At the r²SCAN+rVV10 level, C15H12Br2N2O3 (Cc) shows an electron effective mass of 2.00 m_e.